ordered Ge0.25Si0.75O2 (P312) by rigid-ion Morse (force field) => energy difference ΔE with respect to the P3 ordered configuration -0.872 meV atom⁻¹